Simulation summary

KInBiH [P3m1] was studied in rev-vdW-DF2, where its second-order elastic constant C44 equals 12.43 GPa, its VRH Poisson's ratio equals 0.241, its polycrystalline P-wave velocity equals 2.605 km s⁻¹, its vt (polycrystal) equals 1.522 km s⁻¹ and its θD^el equals 163.6 K.